First-principles data

With hybrid DFT (HSE06), we obtain for Ca2RuIrGaSi [Pmm2] a calculated bandgap energy of 0.00 eV.